compound; symmetry; case; theory; calculated band gap [eV]
PdBaGe3; I4mm; -3% uniaxial strain along [110], other dimensions held; MS0; 0.00